DFT results

30 nm of germanium doped to 1×10²⁰ cm⁻³ with gallium over a background phosphorus concentration of 1×10¹⁷ cm⁻³ following a 4 s anneal at 670 °C
functional: VASP (LDA)
active surface doping concentration: 9.98 10¹⁹ cm⁻³

20-nm-thick silicon film containing 1×10²¹ arsenic atoms/cm³ on a wafer with 1×10¹⁷ boron atoms/cm³ after heat treatment at 1250 °C for 0.02 seconds
functional: r2SCAN solubility by mass action in a pair-diffusion simulation
active surface doping concentration: 19.3 10¹⁹ cm⁻³

Ge:Sb (30 nm, 2×10¹⁹ cm⁻³) on Ge:Ga (1×10¹⁶ cm⁻³) annealed for 0.0135 s at 780 °C
functional: VASP (LDA)
active surface doping concentration: 1.51 10¹⁹ cm⁻³

30 nm of germanium doped to 1×10²⁰ cm⁻³ with gallium over a background arsenic concentration of 1.5×10¹⁷ cm⁻³ following a 4 s anneal at 750 °C
functional: r2SCAN solubilities by mass action, with pair-diffusion equations
active surface doping concentration: 10.0 10¹⁹ cm⁻³

40 nm Si with [P] = 4.6×10²⁰ cm⁻³ on a background of [In] = 1×10¹⁸ cm⁻³ (anneal: 1160 °C, 0.0013 s)
functional: r2SCAN solubility by mass action in a pair-diffusion simulation
active surface doping concentration: 25.5 10¹⁹ cm⁻³

60 nm of germanium doped to 3.2×10²⁰ cm⁻³ with phosphorus over a background aluminum concentration of 1×10¹⁷ cm⁻³ following a 0.03 s anneal at 800 °C
functional: VASP (PBE)
active surface doping concentration: 12.1 10¹⁹ cm⁻³

20 nm Si with [P] = 5×10²⁰ cm⁻³ on a background of [B] = 1×10¹⁸ cm⁻³ (anneal: 1250 °C, 0.002 s)
functional: r2SCAN solubility by mass action in a pair-diffusion simulation
active surface doping concentration: 32.3 10¹⁹ cm⁻³

33 nm of Si with 4×10²⁰ cm⁻³ P on 5×10¹⁸ cm⁻³ Ga, after 0.001 s at 1180 °C
functional: r2SCAN solubility by mass action in a pair-diffusion simulation
active surface doping concentration: 26.3 10¹⁹ cm⁻³